Q: What does r²SCAN+rVV10 give for orthorhombic Ba5Cd2Sb5F (Cmcm)?
A: The shear modulus G is 24.0 GPa, the Young modulus is 59.4 GPa, the Poisson coefficient is 0.24, the density is 5.80 g/cm³, the bulk modulus is 37.6 GPa and the Ranganathan–Ostoja-Starzewski anisotropy index is 0.34.

Q: What does r2SCAN give for Ca5AgZn2 (I4/mcm)?
A: The shear modulus G is 12.1 GPa, the Young modulus is 32.1 GPa, the Poisson coefficient is 0.32, the density is 3.11 g/cm³, the bulk modulus is 30.2 GPa and the Ranganathan–Ostoja-Starzewski anisotropy index is 0.85.

Q: What does r2SCAN give for Cu2AuZn (P4/mmm)?
A: The shear modulus G is 43.4 GPa, the Young modulus is 119 GPa, the Poisson coefficient is 0.37, the density is 11.9 g/cm³, the bulk modulus is 149 GPa and the Ranganathan–Ostoja-Starzewski anisotropy index is 1.2.

Q: What does r2SCAN give for tetragonal Ti5VPt2 (P-4m2)?
A: The shear modulus G is 76.9 GPa, the Young modulus is 199 GPa, the Poisson coefficient is 0.30, the density is 9.09 g/cm³, the bulk modulus is 162 GPa and the Ranganathan–Ostoja-Starzewski anisotropy index is 0.10.